Compound  Space group  System  Method  Remark  Defect formation enthalpy ΔHf [eV]
titanium sesquisulfide  P-31c  neutral titanium vacancy (site 3 of 3), 40-atom host supercell, Ti-rich regime  PBEsol  -  3.9
Mg2La3In4  C2/m  neutral Mg vacancy, 36-atom cell, from the pure elements  optPBE-vdW  doubtful: it includes the strain energy of another functional's geometry  1.1